Computed values

formula & space group & case & functional & remark & result \\
\hline
Al5Zr2Si & No. 12 & - & r²SCAN & - & cell volume per atom 17.0 Å^3/atom \\
AgZn2AlTe4 & I-42m & - & derived from AMSET without the carriers' screening of phonons (r2SCAN's bands fitted to HSE06's, with spin-orbit coupling), and from the phonons' Boltzmann equation (r2SCAN+rVV10) & - & peak p-type ZT at 600 K with the lattice thermal conductivity scaled from 300 K 0.36 \\
NiScLiSi & No. 216 & - & r²SCAN & - & volumetric mass density 4.40 g cm⁻³; energy above the lowest-energy combination of other phases 26 meV atom⁻¹; crystal binding energy relative to isolated atoms 4.39 eV atom⁻¹ \\
Cr5Na9O10 & No. 164 & wavelength: 633, thickness: 10 & r2SCAN, from the optical spectrum & - & ħω_p (Drude) 3.29 eV \\
TaHf2O2N3 & No. 63 & - & r²SCAN & - & magnetization M 0.00 μ_B/atom \\
Cu(BF4)F & C2/c & - & derived from displacements and Berry phases for the dielectric response (r2SCAN+U+rVV10) & - & lowest polar transverse optical phonon frequency ωTO 136 cm-1 \\
Sc2Ca3S5 & No. 166 & - & r2SCAN, for the best-conducting or the mean polarisation & above a zero of ε1 at 1.13 eV that is too damped to count & lowest plasmon resonance energy (max-conductivity or avg. polarization) 1.92 eV \\
TcCuO4 & No. 152 & - & r2SCANh & - & calculated Eg 1.89 eV \\